| Crystal | System | Method | Remark | Result | measured |
|---|---|---|---|---|---|
| P21/m MoTe2(001) on P6422 TaSi2(10-10) | - | r2SCAN+rVV10 | - | ideal work of separation 1.37 J/m²; smallest cross-interface atomic separation 2.68 Å; contact potential difference Φ(MoTe₂) − Φ(TaSi₂) 0.87 eV | - |
| cubic LaNi₂(111)/cubic PrB₆(111) junction | - | r2SCAN+rVV10 | - | ideal work of separation 2.17 J/m²; smallest cross-interface atomic separation 2.02 Å; contact potential difference Φ(LaNi₂) − Φ(PrB₆) -0.87 eV | - |
| SnSe on MoSeS | - | r2SCAN+rVV10 with HSE06 band edges | - | conduction band offset of SnSe with respect to MoSeS 0.969 eV | - |
| Al₀.₅Ga₀.₅As₀.₃₁₂₅P₀.₆₈₇₅/GaAs₀.₇₅P₀.₂₅ heterojunction on GaAs(001) | - | HSE06 + spin-orbit coupling | - | conduction band offset of GaAs₀.₇₅P₀.₂₅ with respect to Al₀.₅Ga₀.₅As₀.₃₁₂₅P₀.₆₈₇₅ 0.099 eV; valence band offset of Al₀.₅Ga₀.₅As₀.₃₁₂₅P₀.₆₈₇₅ with respect to GaAs₀.₇₅P₀.₂₅ -0.418 eV; computed band gap E_g of Al₀.₅Ga₀.₅As₀.₃₁₂₅P₀.₆₈₇₅ 1.825 eV; computed band gap E_g of GaAs₀.₇₅P₀.₂₅ 1.506 eV | - |
| substitutional Fe impurity (Al or Ga site) at the AlN/GaN(0001) interface | 2.85 × 10¹⁴ atoms per square centimeter | DFT-HSE06 | - | energy for Ga-site substitution in the GaN interior with respect to the main interfacial site 0.08 eV; energy on the Ga site in the first atomic layer of GaN relative to the main interface site 0.06 eV; energy difference ΔE (Al site in the 2nd AlN atomic plane minus main interfacial site) 0.00 eV; energy for Al-site substitution in the AlN interior with respect to the main interfacial site 0.00 eV | - |
| orthorhombic SrZrO₃(010)/cubic Ge(100) heterointerface | - | DFT-HSE06 | this method missed its lab check | valence band offset of SrZrO₃ with respect to Ge -3.16 eV; conduction band offset of SrZrO₃ with respect to Ge 1.42 eV | - |
| Bi(0001)/Al-terminated Nb₂AlC(0001) stack | - | r2SCAN+rVV10 | - | ideal work of separation 1.09 J/m²; work of adhesion (limited to the metal's work of cohesion) 0.62 J/m²; θ_c 0 °; metal–substrate distance 2.46 Å | - |
| As in place of Ge or Si at the interface of SiO2 on Si0.5Ge0.5(001) | 1.62×10¹⁴ per cm² | DFT-HSE06 | energies inside the oxide are probably several eV too high; an idealized interface; this method failed its lab check | energy for Ge-site substitution in the Si₀.₅Ge₀.₅ interior with respect to the main interfacial site 0.03 eV; energy difference ΔE (Ge site in the 2nd Si₀.₅Ge₀.₅ atomic plane minus main interfacial site) 0.00 eV; energy for Si-site substitution in the SiO₂ interior with respect to the main interfacial site 6.10 eV | - |
| Fm-3m Rh2P(110) on Pnma CaZrO3(100) | - | r2SCAN+rVV10 | this method failed a lab check: work of separation | ideal work of separation 1.37 J/m² | - |
| monoclinic Ga₂O₃(100) with a tetragonal Sn(100) overlayer | - | r2SCAN+rVV10 with HSE06 band edges | this method failed a lab check: a barrier's change between two metals on one substrate | n-SBH 0.15 eV; p-SBH 4.02 eV | - |
| SiO₂(amorphous)/HfO₂(largely crystalline) with a layer of 75% Ta–25% P mixed oxide | - | DFT-r2SCAN | a learned potential made the glass | V_t shift -0.209 V; additional thickness 3.463 Å; per-cation energy referenced to the corresponding crystalline oxide -0.118 eV | - |
| orthorhombic TiSi(001)/rhombohedral Bi₂Se₃(0001) junction | - | r2SCAN+rVV10 | this method failed a lab check: work of separation | ideal work of separation 0.91 J/m² | - |
| a-SiO₂/predominantly crystalline HfO₂ with an oxide dipole layer of Ge | - | r2SCAN with HSE06's opening | a learned potential made the glass | computed band gap E_g of the slab 4.738 eV | - |
| ML InSe contacted by Ag(100) | - | r2SCAN+rVV10 with HSE06 band edges | this method failed a lab check: a barrier's change between two contacts, against spectra | n-SBH 0.099 eV; p-SBH 2.313 eV | - |
| monoclinic B₄C(010) with a cubic NbN(100) overlayer | - | r2SCAN+rVV10 with HSE06 band edges | this method failed a lab check: a barrier's change between two metals on one substrate | n-SBH 2.31 eV; p-SBH 1.47 eV | - |
| monoclinic HfS₃(001)/orthorhombic YF₃(010) junction | - | r2SCAN+rVV10 | - | ideal work of separation 0.28 J/m²; smallest cross-interface atomic separation 2.95 Å; interface dipole potential -0.35 eV | - |
| amorphous Mg₀.₉Al₀.₁O₁.₀₅/4H-SiC insulator-semiconductor interface | - | dielectric-dependent PBE0 | a learned potential made the glass | computed insulator bandgap E_g 5.723 eV | - |
| face-centered cubic Pd(111)/hexagonal perovskite Ba₅Nb₄O₁₅(0001) junction | - | r2SCAN+rVV10 | this method failed a lab check: work of separation | ideal work of separation 0.76 J/m² | - |
| In₀.₆₈₇₅Ga₀.₃₁₂₅As₀.₅₆₂₅P₀.₄₃₇₅/In₀.₃₇₅Al₀.₆₂₅As heterojunction on InP(001) | - | HSE06 + spin-orbit coupling | - | conduction band offset of In₀.₃₇₅Al₀.₆₂₅As with respect to In₀.₆₈₇₅Ga₀.₃₁₂₅As₀.₅₆₂₅P₀.₄₃₇₅ 0.599 eV; valence band offset of In₀.₆₈₇₅Ga₀.₃₁₂₅As₀.₅₆₂₅P₀.₄₃₇₅ with respect to In₀.₃₇₅Al₀.₆₂₅As 0.127 eV; computed band gap E_g of In₀.₆₈₇₅Ga₀.₃₁₂₅As₀.₅₆₂₅P₀.₄₃₇₅ 0.884 eV; computed band gap E_g of In₀.₃₇₅Al₀.₆₂₅As 1.611 eV | - |
| Mg–GaSb(001) interface | - | r2SCAN with HSE06 band edges | this method failed a lab check: a barrier's change between two contacts on one III–V crystal; this method failed a lab check: a barrier's change between two nitrides or other such compounds on Si or Ge | n-SBH 0.27 eV; p-SBH 0.26 eV | Mg on GaSb: Schottky barrier for electrons = 0.3 eV (300 K, n-type; average where reported values spread) |
| TiAl(101)/Ca-terminated CaZrO₃(010) stack | - | r2SCAN+rVV10 | - | metal–substrate distance 2.27 Å | - |
| KTa₀.₂₅Nb₀.₇₅O₃/YLuO₃ heterojunction on PrScO₃(001) | - | a dielectric-dependent hybrid + spin-orbit coupling | this method failed a lab check: barrier for electrons | conduction band offset of YLuO₃ with respect to KTa₀.₂₅Nb₀.₇₅O₃ 3.603 eV | - |
| tetragonal Zr₂Ni(101)/cubic PbS(100) junction | - | r2SCAN+rVV10 | this method failed a lab check: work of separation | ideal work of separation 2.60 J/m² | - |
| cubic GaAs(110) with a tetragonal Pd₄Se(100) overlayer | - | r2SCAN+rVV10 with HSE06 band edges | this method failed a lab check: a barrier's change between two metals on one substrate | n-SBH 0.60 eV; p-SBH 0.70 eV | - |